Relaxed structures from a DFT study of interstitial H in AlAs (F-43m)

They can include metastable forms and reference structures, such as a clean host or a free molecule. Learned potentials proposed many of the starting structures, and made any amorphous part.

A periodic cell (Al108As108H, net moment 1 μB), relaxed in HSE06:
217
Lattice="0 0 17.0359 0 17.0361 0 -17.0361 0 0" pbc="T T T"
Al -5.706 0.019 0.032
Al -8.522 2.843 0.005
Al -2.882 2.85 0.012
Al -11.358 5.678 0.001
Al -5.687 5.691 0.01
Al -14.196 8.516 0.001
Al -8.52 8.521 0.003
Al -2.84 8.518 0.005
Al -17.031 11.352 0.005
Al -11.353 11.354 0.002
Al -14.182 14.187 0.01
Al -2.819 14.168 0.032
Al -17.024 16.992 0.012
Al -11.356 17.034 0.005
As -15.618 1.419 1.418
As -9.939 1.42 1.423
As -4.269 1.424 1.44
As -12.78 4.257 1.419
As -7.101 4.262 1.424
As -1.419 4.256 1.418
As -15.617 7.094 1.419
As -9.939 7.098 1.421
As -4.26 7.102 1.426
As -12.776 9.935 1.421
As -7.098 9.939 1.42
As -1.418 9.935 1.423
As -15.612 12.773 1.424
As -9.935 12.776 1.42
As -4.262 12.763 1.432
As -12.772 15.614 1.426
As -7.111 15.612 1.432
As -1.414 15.605 1.44
Al -8.524 -0.001 2.847
Al -2.839 -0.002 2.848
Al -11.358 2.839 2.84
Al -0.004 2.834 2.841
Al -14.197 5.677 2.839
Al -8.521 5.681 2.843
Al -2.845 5.68 2.842
Al -11.356 8.517 2.842
Al -5.681 8.522 2.843
Al 0.002 8.516 2.84
Al -2.839 11.35 2.847
Al -14.193 11.353 2.843
Al -8.517 11.357 2.84
Al -11.352 14.192 2.843
Al -5.678 14.195 2.843
Al -14.194 17.029 2.842
Al -5.687 2.848 2.853
Al -17.026 14.187 2.853
As -12.778 1.42 4.258
As -7.102 1.419 4.264
As -1.419 1.419 4.263
As -15.617 4.257 4.256
As -9.939 4.259 4.26
As -4.26 4.264 4.264
As -12.777 7.097 4.258
As -7.1 7.1 4.262
As -1.418 7.096 4.258
As -15.615 9.935 4.26
As -9.937 9.937 4.261
As -4.26 9.935 4.264
As -12.774 12.774 4.262
As -7.098 12.776 4.262
As -1.418 12.772 4.264
As -15.61 15.614 4.264
As -9.939 15.614 4.264
As -4.259 15.615 4.263
Al -11.356 -0.001 5.68
Al -5.679 0 5.682
Al -14.196 2.839 5.678
Al -8.52 2.84 5.683
Al -2.84 2.843 5.68
Al -11.356 5.68 5.679
Al -5.681 5.681 5.684
Al 0.002 5.678 5.678
Al -14.194 8.517 5.679
Al -8.517 8.52 5.682
Al -2.838 8.518 5.68
Al -17.033 11.354 5.683
Al -11.354 11.357 5.682
Al -5.677 11.358 5.682
Al -14.193 14.192 5.684
Al -8.516 14.197 5.682
Al -2.837 14.195 5.682
Al -17.031 17.034 5.68
As -15.613 1.42 7.097
As -9.937 1.418 7.099
As -4.26 1.427 7.095
As -12.776 4.259 7.097
As -7.098 4.258 7.101
As -1.418 4.261 7.097
As -15.615 7.098 7.097
As -9.937 7.099 7.099
As -4.26 7.103 7.097
As -12.775 9.937 7.099
As -7.098 9.94 7.102
As -1.419 9.937 7.099
As -15.616 12.776 7.101
As -9.934 12.776 7.102
As -4.256 12.774 7.1
As -12.771 15.614 7.097
As -7.1 15.618 7.1
As -1.411 15.613 7.095
Al -14.189 -0.001 8.512
Al -8.511 0.007 8.524
Al -2.837 0.001 8.501
Al -17.031 2.843 8.514
Al -11.353 2.84 8.516
Al -5.688 2.83 8.526
Al -14.193 5.681 8.515
Al -8.517 5.678 8.519
Al -2.839 5.685 8.512
Al -17.033 8.521 8.516
Al -11.354 8.52 8.518
Al -5.677 8.52 8.52
Al -14.195 11.357 8.519
Al -8.511 11.363 8.525
Al -2.831 11.362 8.524
Al -11.354 14.197 8.52
Al -5.674 14.2 8.515
Al -0.008 14.186 8.526
As -12.772 1.419 9.934
As -1.417 1.421 9.927
As -15.612 4.262 9.934
As -9.935 4.258 9.938
As -4.262 4.269 9.925
As -12.774 7.1 9.936
As -7.098 7.1 9.938
As -1.418 7.102 9.934
As -15.616 9.939 9.938
As -9.934 9.94 9.938
As -4.256 9.938 9.936
As -12.774 12.776 9.938
As -7.091 12.783 9.945
As -15.604 15.612 9.925
As -9.936 15.618 9.936
As -4.249 15.625 9.913
As -7.083 1.399 9.953
As -1.439 12.791 9.953
Al -17.004 0.019 11.33
Al -14.182 2.848 11.349
Al -8.509 2.83 11.347
Al -2.819 2.869 11.33
Al -17.026 5.691 11.349
Al -0.008 11.364 11.347
Al -11.354 0 11.357
Al -11.352 5.681 11.354
Al -5.678 5.681 11.357
Al -14.193 8.522 11.354
Al -8.516 8.52 11.358
Al -2.837 8.52 11.357
Al -11.353 11.358 11.358
Al -5.674 11.353 11.362
Al -14.193 14.195 11.357
Al -8.521 14.2 11.362
Al -2.859 14.239 11.401
Al -5.635 17.014 11.401
As -15.596 1.424 12.767
As -9.941 1.427 12.775
As -4.274 1.533 12.761
As -12.771 4.264 12.776
As -7.111 4.269 12.774
As -1.414 4.278 12.766
As -15.61 7.102 12.776
As -9.939 7.103 12.776
As -4.259 7.101 12.777
As -12.771 9.935 12.776
As -7.1 9.938 12.78
As -1.411 9.933 12.775
As -15.604 12.763 12.774
As -9.936 12.774 12.779
As -4.249 12.751 12.787
As -12.773 15.615 12.777
As -7.123 15.625 12.787
H -4.281 15.593 12.755
As -1.304 15.599 12.761
Al -3.323 16.551 13.713
Al -14.188 -0.002 14.196
Al -8.535 0.001 14.199
Al -17.024 2.85 14.154
Al -11.356 2.843 14.196
Al -5.706 2.87 14.217
Al -14.194 5.68 14.19
Al -8.524 5.685 14.197
Al -2.839 5.686 14.196
Al -17.031 8.518 14.196
Al -11.356 8.518 14.197
Al -5.679 8.52 14.198
Al -14.189 11.35 14.197
Al -2.837 11.338 14.199
Al -8.511 11.363 14.205
Al -17.004 14.168 14.217
Al -11.354 14.195 14.198
Al -5.635 14.239 14.176
As -12.773 1.419 15.616
As -7.108 1.421 15.619
As -15.618 4.256 15.617
As -9.939 4.261 15.618
As -4.269 4.278 15.622
As -12.778 7.096 15.618
As -7.102 7.102 15.617
As -1.419 7.101 15.616
As -15.613 9.935 15.618
As -9.937 9.937 15.616
As -4.261 9.933 15.625
As -12.772 12.772 15.617
As -7.083 12.791 15.597
As -1.417 12.765 15.619
As -15.596 15.605 15.622
As -9.941 15.613 15.625
As -1.353 1.485 15.682
As -4.274 15.599 15.732
Al -14.195 2.834 17.032
Al -0.004 5.679 17.032
Al -5.688 11.365 17.028
Al -8.509 14.185 17.028

A periodic cell (Al108As108H, charge -1), relaxed in HSE06:
217
Lattice="0 0 17.0359 0 17.0361 0 -17.0361 0 0" pbc="T T T"
Al -11.363 0.006 0.004
Al -5.688 0.013 0.017
Al -8.517 2.845 -0.001
Al -11.362 5.68 0.002
Al -5.676 5.695 0.013
Al -14.201 8.519 -0.001
Al -8.521 8.521 0.002
Al -2.839 8.525 -0.001
Al -11.36 11.361 0.001
Al -5.686 11.359 0.002
Al -14.2 14.208 -0.001
Al -2.839 14.204 0.014
As -15.634 1.414 1.401
As -9.939 1.427 1.421
As -4.255 1.433 1.418
As -1.43 4.241 1.398
As -12.782 4.259 1.418
As -7.099 4.266 1.423
As -15.62 7.097 1.416
As -9.94 7.099 1.422
As -4.257 7.112 1.429
As -12.779 9.939 1.419
As -7.1 9.936 1.427
As -1.418 9.945 1.419
As -15.617 12.783 1.419
As -9.94 12.78 1.422
As -4.262 12.775 1.424
As -12.78 15.621 1.423
As -7.11 15.621 1.426
As -1.412 15.628 1.417
Al -14.206 0.009 2.83
Al -8.522 0.006 2.845
Al -2.842 0.004 2.833
Al -11.359 2.843 2.841
Al -5.676 2.843 2.839
Al -0.003 2.84 2.827
Al -14.198 5.68 2.837
Al -8.52 5.68 2.844
Al -2.837 5.669 2.825
Al -11.358 8.521 2.84
Al -5.681 8.519 2.849
Al -0.001 8.519 2.835
Al -14.199 11.361 2.837
Al -8.519 11.361 2.842
Al -2.84 11.362 2.84
Al -11.358 14.202 2.84
Al -5.68 14.203 2.839
Al -0.001 14.208 2.835
As -1.42 7.094 4.249
As -12.777 1.42 4.259
As -7.097 1.425 4.261
As -1.421 1.425 4.257
As -15.617 4.259 4.254
As -9.937 4.259 4.264
As -4.259 4.265 4.259
As -12.777 7.099 4.259
As -7.098 7.094 4.269
As -15.616 9.939 4.256
As -9.938 9.939 4.261
As -4.259 9.942 4.259
As -12.777 12.779 4.259
As -7.1 12.783 4.261
As -1.418 12.783 4.257
As -15.612 15.621 4.256
As -9.942 15.621 4.261
As -4.259 15.621 4.259
Al -17.032 0.006 5.673
Al -11.348 0.009 5.688
Al -5.676 0.004 5.684
Al -14.195 2.843 5.677
Al -8.515 2.84 5.69
Al -2.842 2.843 5.679
Al -11.356 5.68 5.68
Al -5.681 5.669 5.692
Al 0.002 5.68 5.674
Al -14.196 8.521 5.678
Al -8.517 8.519 5.683
Al -2.837 8.519 5.668
Al -11.356 11.361 5.68
Al -5.678 11.362 5.677
Al 0.001 11.361 5.676
Al -14.196 14.202 5.677
Al -8.517 14.208 5.682
Al -2.838 14.203 5.679
As -15.615 1.427 7.097
As -9.92 1.414 7.116
As -4.263 1.433 7.1
As -7.088 4.241 7.12
As -12.772 4.259 7.099
As -1.419 4.266 7.095
As -15.614 7.099 7.096
As -9.934 7.096 7.102
As -4.261 7.112 7.089
As -12.775 9.939 7.098
As -7.1 9.945 7.099
As -1.418 9.936 7.09
As -15.614 12.78 7.096
As -9.937 12.783 7.098
As -4.256 12.775 7.094
As -12.774 15.621 7.094
As -7.106 15.628 7.101
As -1.407 15.62 7.091
Al -14.191 0.006 8.514
Al -2.83 0.013 8.5
Al -11.346 2.84 8.521
Al -0.001 2.845 8.519
Al -14.192 5.68 8.516
Al -8.515 5.669 8.521
Al -2.842 5.695 8.505
Al -17.033 8.521 8.515
Al -11.353 8.519 8.518
Al -5.679 8.525 8.518
Al -14.194 11.361 8.517
Al -8.514 11.369 8.522
Al -2.831 11.36 8.516
Al -11.354 14.208 8.519
Al -5.679 14.203 8.504
Al -0.004 14.192 8.522
Al -8.465 0.037 8.57
Al -5.707 2.789 8.573
As -12.775 1.425 9.938
As -1.421 1.433 9.939
As -9.916 4.241 9.947
As -15.613 4.266 9.936
As -4.267 4.285 9.909
As -12.767 7.094 9.938
As -7.101 7.104 9.935
As -1.417 7.104 9.935
As -15.609 9.936 9.935
As -9.937 9.945 9.936
As -4.259 9.944 9.936
As -12.775 12.783 9.935
As -7.096 12.789 9.94
As -1.421 12.772 9.939
As -15.61 15.621 9.925
As -9.935 15.628 9.93
As -4.225 15.6 9.879
As -6.982 1.305 10.054
Al -17.018 0.013 11.348
Al -8.463 2.789 11.329
Al -2.813 2.92 11.331
Al -17.034 11.36 11.349
Al -11.351 0.004 11.36
Al -14.197 2.843 11.36
Al -17.023 5.695 11.36
Al -11.344 5.669 11.355
Al -5.678 5.685 11.357
Al -14.187 8.519 11.355
Al -8.517 8.525 11.356
Al -2.838 8.525 11.356
Al -11.359 11.362 11.358
Al -5.674 11.368 11.362
Al -14.197 14.203 11.356
Al -8.532 14.203 11.356
Al -2.843 14.224 11.361
Al -5.404 16.846 11.631
As -1.362 15.6 12.742
As -15.618 1.433 12.78
As -9.936 1.433 12.773
As -4.259 1.631 12.777
As -12.777 4.265 12.777
As -7.126 4.285 12.769
As -1.392 4.285 12.785
As -15.607 7.112 12.779
As -9.947 7.112 12.774
As -4.259 7.107 12.777
As -12.777 9.942 12.777
As -7.1 9.944 12.777
As -1.418 9.944 12.777
As -15.612 12.775 12.774
As -9.942 12.775 12.779
As -4.259 12.785 12.777
As -12.777 15.621 12.777
As -7.156 15.6 12.811
H -4.258 15.887 12.776
Al -3.113 16.846 13.923
Al -14.203 0.004 14.194
Al -8.536 0.013 14.206
Al -11.357 2.843 14.194
Al -0.055 2.789 14.225
Al -5.705 2.92 14.223
Al -14.211 5.669 14.198
Al -8.531 5.695 14.194
Al -2.84 5.685 14.196
Al -11.368 8.519 14.198
Al -5.68 8.525 14.197
Al -0.001 8.525 14.197
Al -14.196 11.362 14.195
Al -8.52 11.359 14.204
Al -2.844 11.368 14.191
Al -17.022 14.204 14.197
Al -11.357 14.203 14.198
Al -5.675 14.224 14.193
As -1.536 1.305 15.5
As -12.779 1.425 15.615
As -7.097 1.433 15.615
As -15.638 4.241 15.606
As -9.941 4.266 15.617
As -4.251 4.285 15.644
As -12.787 7.094 15.616
As -7.1 7.104 15.618
As -1.417 7.104 15.618
As -15.617 9.945 15.618
As -9.945 9.936 15.618
As -4.259 9.944 15.618
As -12.779 12.783 15.618
As -7.097 12.771 15.615
As -1.422 12.789 15.613
As -15.619 15.628 15.623
As -9.944 15.621 15.628
As -4.294 15.6 15.674
Al -0.053 0.037 16.983
Al -14.208 2.84 17.033
Al -2.811 2.789 16.98
Al -0.003 5.669 17.032
Al -0.004 11.369 17.032
Al -8.514 14.192 17.032
